| Formula | Space group | Method | Result |
|---|---|---|---|
| Fe<sub>2</sub>TiO<sub>4</sub> | C2/c, No. 15 | r2SCAN+U | valence-band effective DOS at 300 K 5.4e+20 cm⁻³; spacing between the uppermost valence band and the next one of like spin 0.00 eV; magnitude of the VBM offset between spin channels 0.12 eV |
| SrV(PO<sub>4</sub>)<sub>2</sub> | P-1, No. 2 | r2SCAN+U | valence-band effective DOS at 300 K 2.2e+20 cm⁻³; spacing between the uppermost valence band and the next one of like spin 0.11 eV; magnitude of the VBM offset between spin channels 0.43 eV |
| VF<sub>3</sub> | C2/c, No. 15 | r2SCAN+U | valence-band effective DOS at 300 K 4e+20 cm⁻³; spacing between the uppermost valence band and the next one of like spin 0.16 eV |
| SrYCr<sub>2</sub>O<sub>8</sub> | F222, No. 22 | r2SCAN+U | valence-band effective DOS at 300 K 1e+21 cm⁻³; spacing between the uppermost valence band and the next one of like spin 2.16 eV; magnitude of the VBM offset between spin channels 2.15 eV |